crystal & case & method & remark & ¹⁷O NMR quadrupolar coupling parameter C_Q [MHz] \\
\hline
amorphous InGaZnO4 of low density (5.24 g/cm³) & O atom (bonded to 3 In and 1 Ga at 2.08 to 2.17 Å), defect-free, quenched sample 7 & HSE06 on r2SCAN geometries & such values missed their lab check; a learned potential made the glass & -2.77 \\